DFT results

crystal & symmetry & case & method & result \\
\hline
Sb4Te & R-3m & (0001) surface & r²SCAN+D4 & work function 5.16 eV \\
ordered Hf1.5Ti0.5Te & P4mm & - & r²SCAN+D4 & energy of formation -0.57 eV/atom \\
NaCa3Mn8O16 & Pm & - & r²SCAN+U & largest atomic moment 3.36 μB; magnetisation 0.00 T; lead of parallel spins over the best other order -21 meV per magnetic atom \\
Ga2Fe3(20-1) surface & C2/m & - & r2SCAN & surface energy 1.60 J/m2 \\
ordered TaGa0.5Al0.5 & P4mm & - & r2SCAN & density 11.36 g/cm³; energy above competing phases 322 meV/atom; cohesive energy 5.62 eV/atom; states at Fermi level 0.33 per eV per atom \\
HgZn3TeSe3 & R3m & - & r²SCAN+rVV10 & binding energy of a hydrogen-like donor 8.0 meV; orbital radius of a hydrogen-like donor 72.7 Å; static permittivity that screens a point charge 12.4 \\
W18C18H & P-6m2 & no spin & r2SCAN & energy of formation -0.16 eV/atom \\
AlCuSi2N4 & Pc & - & HSE06 & calculated least direct gap 3.96 eV \\